First-principles data

Compound & Symmetry & Method & r2SCAN resistivity of a square wire of width 8 nm at room temperature [micro-ohm cm] \\
\hline
Zr2Si & I4/mcm & r²SCAN & 20.0 \\